PW6B95-D3(BJ)//ωB97X-D3(BJ) predicts that the reactant-side complex in the vapor-phase reaction between SiCl3(CH2CH2CH3) and SiF(OH)(OSiH3)2 (product SiCl2(CH2CH2CH3)(OSiF(OSiH3)2), byproduct HCl) (singlet; second reactant: a molecular model of a silanol beside a fluoride; surface modeled: silica) (remark: not checked against measurements) has an enthalpy at 298 K relative to the separated reactants of -31.0 kJ/mol.

ωB97M-V//ωB97X-D3(BJ) predicts that the reactant-complex minimum on the gas-phase potential energy surface for the protolysis WCl5 + CH3CH(CH3)OH → W(CH3CH(CH3)O)Cl4 + HCl (doublet spin state) (remark: not checked against measurements; strong spin-orbit coupling is left out) has an enthalpy at 298 K relative to the separated reactants of -93.2 kJ/mol.

PW6B95-D3(BJ)//ωB97X-D3(BJ) gives the product complex of the gas-phase protolysis Mo(CH2CHCH2)Cp(CO)2 + HCl → Mo(CH2CHCH2)Cl(CO)2 + CpH (singlet spin state) (remark: not checked against measurements) an enthalpy at 298 K relative to the separated reactants of 23.8 kJ/mol.

r2SCAN-D4//ωB97X-D3(BJ) gives the exit-channel complex of the gas-phase TiF4 + AlI3 → TiF3I + AlFI2 ligand exchange (singlet spin state) (remark: not checked against measurements) an enthalpy at 298 K relative to the separated reactants of -104.9 kJ/mol.

PBE0-D3(BJ)//ωB97X-D3(BJ) predicts that an intermediate of the gas-phase ligand exchange Ti(N(CH3)2)4 + AlH3 → TiH(N(CH3)2)3 + AlH2(N(CH3)2) (singlet, with both the old and the new bonds) (remark: not checked against measurements) has an enthalpy at 298 K relative to the separated reactants of -142.2 kJ/mol.

r2SCAN-D4//ωB97X-D3(BJ) gives the reactant-complex minimum on the gas-phase potential energy surface for the oxidative addition IrCl(CO)2 + SiH2Cl2 → IrH(SiHCl2)Cl(CO)2 (singlet spin state) (remark: not checked against measurements) an enthalpy at 298 K relative to the separated reactants of -59.6 kJ/mol.

ωB97M-V//ωB97X-D3(BJ) predicts that the product complex of the gas-phase abstraction NbH3Cp2 + OH → NbH2Cp2 + H2O (doublet) (remark: not checked against measurements) has an enthalpy at 298 K relative to the separated reactants of -264.1 kJ/mol.

ωB97M-V//ωB97X-D3(BJ) predicts that the product complex of the gas-phase ligand exchange WCl6 + Zn(C2H5)2 → W(C2H5)Cl5 + Zn(C2H5)Cl (singlet) (remark: not checked against measurements) has an enthalpy at 298 K relative to the separated reactants of -112.1 kJ/mol.